Calculated properties

r²SCAN predicts that BaZnSnSe₄ (space group P4/nbm) has a magnetic moment of 0.00 Bohr magnetons per atom. r²SCAN gives Nb₇Ge (space group P2₁/m) a magnetic moment of 0.00 Bohr magnetons per atom. r²SCAN gives Cu₃SiO₅ (space group C2) a magnetic moment of 0.00 Bohr magnetons per atom. r²SCAN predicts that magnesium orthotellurate (space group R3̄) has a magnetic moment of 0.00 Bohr magnetons per atom. r²SCAN predicts that MgPtMoO₆ (space group P4₂nm) has a magnetic moment of 0.00 Bohr magnetons per atom. r²SCANh predicts that TeO3 (space group R-3c) has a magnetic moment of 0.00 Bohr magnetons per atom. r²SCAN predicts that In₂GeO₂ (space group P2/m) has a magnetic moment of 0.00 Bohr magnetons per atom. r²SCAN+rVV10 gives Fe₄S₃ (space group P2₁/m) a magnetic moment of 0.00 Bohr magnetons per atom. r²SCAN predicts that GaTiN (space group Pmmn) has a magnetic moment of 0.00 Bohr magnetons per atom. r²SCAN predicts that Nb₃Ni₂Si₃ (space group Cmcm) has a magnetic moment of 0.00 Bohr magnetons per atom. r²SCAN predicts that ZnScO (space group R-3m) has a magnetic moment of 0.00 Bohr magnetons per atom. r²SCAN+rVV10 predicts that ZnInTe (space group Pmm2) has a magnetic moment of 0.00 Bohr magnetons per atom. r²SCAN gives MgAuAl₃ (space group Cmcm) a magnetic moment of 0.00 Bohr magnetons per atom. r²SCAN gives orthorhombic-I HfO2 (space group Pbca) a magnetic moment of 0.00 Bohr magnetons per atom. r²SCAN+rVV10 gives Y₄TiSb₅ (space group I4/m) a magnetic moment of 0.00 Bohr magnetons per atom. r²SCAN predicts that ScZrMn₃Co (space group Cm) (remark: the magnetic order is undecided) has a magnetic moment of 0.40 Bohr magnetons per atom. r²SCAN gives BeAl₂C₂ (space group P3̄m1) a magnetic moment of 0.00 Bohr magnetons per atom. r²SCAN gives Sc₂Re (space group Pm) (remark: the magnetic order is undecided) a magnetic moment of 0.30 Bohr magnetons per atom. r²SCAN gives LaMg₂GaO₅ (space group P1) a magnetic moment of 0.00 Bohr magnetons per atom. r²SCAN gives MgMnAl₂O₆ (space group R3̄) a magnetic moment of 0.00 Bohr magnetons per atom. r²SCAN predicts that RbBa₃Ni₂Ir₂O₁₂ (space group P6̄m2) (remark: the magnetic order is undecided) has a magnetic moment of 0.35 Bohr magnetons per atom. r²SCAN predicts that YScSe₃ (space group Pnma) has a magnetic moment of 0.00 Bohr magnetons per atom. r²SCAN gives Cu₂Sc₃S₃ (space group I4/mmm) a magnetic moment of 0.00 Bohr magnetons per atom. r²SCAN predicts that Sr₂SnWO₆ (space group P1) has a magnetic moment of 0.00 Bohr magnetons per atom. r²SCAN gives PdZrO₃ (space group P4/mmm) a magnetic moment of 0.00 Bohr magnetons per atom. r²SCAN gives Gd4PdO7 (space group C2/m) (remark: the magnetic order is undecided) a magnetic moment of 0.00 Bohr magnetons per atom. r²SCAN gives scheelite-type CaMoO4 (space group I41/a) a magnetic moment of 0.00 Bohr magnetons per atom. r²SCAN gives Zr₂NbGe₂ (space group P4/mbm) a magnetic moment of 0.00 Bohr magnetons per atom. r²SCAN predicts that PbY2ZrO6 (space group R3) has a magnetic moment of 0.00 Bohr magnetons per atom. r²SCAN+U+rVV10 gives MnRhO₂(SeO₃) (space group P1) (remark: the magnetic order is undecided) a magnetic moment of 0.09 Bohr magnetons per atom. r²SCAN predicts that indium(III) nitride (space group P6₃/mmc) has a magnetic moment of 0.00 Bohr magnetons per atom. r²SCAN gives La8Fe4Ti4GeAsP2N12 (space group Pmm2) (remark: the magnetic order is undecided) a magnetic moment of 0.03 Bohr magnetons per atom.